Simulation summary

r²SCAN run on cesium lanthanum sulfate (CsLa(SO4)2) (P2_1/c) finished: C11 = 37.5 GPa, C12 = 17.9 GPa, C13 = 22.8 GPa, C22 = 64.8 GPa, C23 = 30.1 GPa, C33 = 56.1 GPa
r²SCAN run on BaIrZn3 (Imma) finished: imaginary part of the dielectric constant due to interband transitions at 3 eV = 6.9, imaginary part of the dielectric constant due to interband transitions at 5 eV = 7.0